First-principles data

formula, space group, case, theory, Bader charge of I [e], Bader volume of I [Å³]
NiSi, Pnma, "I diffusing interstitially, I substituting for Si and displacing it when at rest, top saddle along the 3D diffusion path, I bonded to 2 Ni and 5 Si, host Ni/Si shifted off ideal lattice positions", r²SCAN, -0.34, 22.6